Simulation summary

[r2SCAN+SOC] tetragonal SrCr2P2 (I4/mmm): chromium orbital moment m_orb for S ∥ c = -0.012 Bohr magnetons, orbital moment per Cr atom (M ∥ a) = -0.014 Bohr magnetons
[HSE06+SOC] Ba5Sb2O2 (P4/mmm): Seebeck coefficient at zero doping and T = 300 K = 13 μV/K
[r2SCAN+SOC] tetragonal BaCoZnGa2 (P4/mmm): barium orbital moment m_orb for S ∥ c = -0.002 Bohr magnetons, orbital moment per Ba atom (M ∥ a) = -0.003 Bohr magnetons
[r2SCAN+SOC] tetragonal Mn2AuGa (P4/mmm): manganese orbital moment m_orb for S ∥ c = 0.003 Bohr magnetons, gallium orbital moment m_orb for S ∥ c = -0.003 Bohr magnetons, orbital moment per Mn atom (M ∥ a) = 0.008 Bohr magnetons, orbital moment per Ga atom (M ∥ a) = -0.002 Bohr magnetons
[r2SCAN meta-GGA] Ba6PdAg2Au (P21/c): main component Vzz of the EFG tensor at Au = 6.95 ×10²¹ V/m², EFG asymmetry parameter η at the Au site = 0.41, magnitude of the Au quadrupole coupling constant = 92.0 MHz, highest pure quadrupole resonance frequency of gold = 47.2 MHz
[r2SCAN with HSE06 band edges] α-zinc pyrovanadate (C2/c), point defect Al_Zn, in the growth that favours it most (remark: further charges may be stable): defect formation energy at the valence band maximum (q = 0) = 0.83 eV
[r2SCAN meta-GGA] cubic PdHg (P2_13): magnitude of the Hg quadrupole coupling constant = 145 MHz, highest pure quadrupole resonance frequency of mercury = 72.4 MHz
[HSE06 hybrid DFT] monoclinic Sr2SnMoO6 (P2_1/c): computed bandgap = 1.41 eV
[r2SCAN+SOC] tetragonal MoFe4Ni15 (P4/mmm): orbital moment per Mo atom (M ∥ a) = 0.000 Bohr magnetons
[HSE06+SOC] SrZrSe3 (Pnma): σaa/τ at zero doping and T = 300 K = 2e-06 ×10¹⁸ per Ω m s, b-axis electrical conductivity per relaxation time σ/τ of the undoped material at room temperature = 2.5e-06 ×10¹⁸ per Ω m s
[r2SCAN with HSE06 band edges] orthorhombic lead hydroxide iodide (Pnma), point defect C_O: E(0/+) - E_VBM = 1.81 eV, E_CBM - E(0/+) = 1.87 eV
[HSE06+SOC] Al0.25Ga0.75Sb/InP0.6875Sb0.3125 on GaSb(001): barrier height for electrons going from Al0.25Ga0.75Sb to InP0.6875Sb0.3125 = -0.645 eV, computed Eg(InP0.6875Sb0.3125) = 0.573 eV
[r2SCAN with HSE06 band edges] monoclinic Sr2Hf3O8 (C2/m), point defect Al_Hf, site 4h at 0 0.26 0.5, in the growth that favours it most: defect formation energy at mid-gap = 0.28 eV
[HSE06+SOC] BiScS3 (R3c): Seebeck coefficient at zero doping and T = 900 K = 107 μV/K
[r2SCAN with HSE06 band edges] trigonal Ba3P6O6N8 (P-3), point defect Mn_Ba, site 2d at 1/3 2/3 0.11 (remark: further charges may be stable): E_CBM - E(3-/-) = 0.70 eV
[r2SCAN with HSE06 band edges] alpha-cristobalite germanium(IV) oxide (P4_12_12), point defect Al_Ge, in the growth that favours it most (remark: further charges may be stable): defect formation energy at the valence band maximum (q = 0) = 2.18 eV, defect formation energy at the valence band maximum (q = -1) = 4.55 eV